First-principles data

Q: What does ωB97M-V//r²SCAN+rVV10 give for the reaction Hf* + 4 Cl* + Hdmae(g) → Hf vacancy + HfCl3(dmae)(g) + HCl(g) (dmae = 2-dimethylaminoethoxide) at a top Hf atom (originally bonded to 4 O and 3 Cl) on chlorinated (-111)-oriented slab of monoclinic HfO2 with 9.2 × 10¹⁴ chlorine atoms per cm² (1.31 nm² slab cell) (remark: r2SCAN+rVV10 missed its lab check on which materials etch; includes the strain of a crowded layer; may include a rearrangement of the surface)?
A: The overall reaction energy per atom removed is 1.14 eV.

Task: estimate the rev-vdW-DF2//r²SCAN+rVV10 result for the reaction Zr* + 4 F* + 3 C2H6(g) → Zr vacancy + ZrF(C2H5)3(g) + 3 HF(g) at a top Zr atom (originally bonded to already come out onto the surface, 6.4 Å from its site, and has 6 F) on m-ZrO2(-111) fluorinated to 18.0 F per nm² (rebuilt surface, 1.33 nm² simulation cell) (remark: r2SCAN+rVV10 missed its lab check on which materials etch; the surface has many rebuilt forms, and lower ones may exist; the surface is metastable, as it has a lower form).
Answer: overall reaction energy per atom removed 9.47 eV

Task: estimate the ωB97M-V//r²SCAN+rVV10 result for the reaction Al* + 3 F* + 2 HI(g) → Al vacancy + AlFI2(g) + 2 HF(g) at a top Al atom (originally bonded to 5 F) on α-AlF3(01-12) at its fivefold site (1.92 nm² cell) (remark: r2SCAN+rVV10 missed its lab check on which materials etch).
Answer: overall reaction energy per atom removed 6.11 eV

Q: What does HSE06-D3(BJ)//r²SCAN+rVV10 give for the reaction Al* + 3 F* + 3 SiBr4(g) → Al vacancy + AlBr3(g) + 3 SiFBr3(g) at a top Al atom (originally bonded to 3 F and 3 O) on α-Al2O3(0001) slab with a fluorinated surface holding 10.2 F per nm² (rebuilt surface, 1.37 nm² simulation cell) (remark: r2SCAN+rVV10 missed its lab check on which materials etch; the starting site has a lower form; the surface has many rebuilt forms, and lower ones may exist)?
A: The overall reaction energy per atom removed is 3.71 eV.

Task: estimate the ωB97M-V//r²SCAN+rVV10 result for the reaction Zr* + 4 F* + 2 Hhfac(g) → Zr vacancy + ZrF2(hfac)2(g) + 2 HF(g) at a top Zr atom (originally bonded to 6 F) on (100)-oriented β-ZrF4 surface (1.54 nm² slab cell) (remark: r2SCAN+rVV10 missed its lab check on which materials etch).
Answer: overall reaction energy per atom removed 2.98 eV

Task: estimate the HSE06-D3(BJ)//r²SCAN+rVV10 result for the etch reaction ZnO(s) + 2 CH3SH(g) → Zn(SCH3)2(g) + H2O(g) of bulk ZnO [P63mc] (remark: only r2SCAN+rVV10 has a lab check's verdict).
Answer: overall reaction energy per atom removed 0.90 eV

Q: What does rev-vdW-DF2//r²SCAN+rVV10 give for the etch reaction NiCl2(s) + iPrOH(g) → NiCl(OiPr)(g) + HCl(g) of NiCl2(s) [R-3m] (remark: only r2SCAN+rVV10 has a lab check's verdict)?
A: The overall reaction energy per atom removed is 2.43 eV.

Task: estimate the HSE06-D3(BJ)//r²SCAN+rVV10 result for the reaction Hf* + 4 F* + 4 SiBr4(g) → Hf vacancy + HfBr4(g) + 4 SiFBr3(g) at a top Hf atom (originally bonded to 6 F) on amorphous HfF4 (1.39 nm² slab cell) (remark: r2SCAN+rVV10 missed its lab check on which materials etch; one site of one small amorphous model).
Answer: overall reaction energy per atom removed 1.52 eV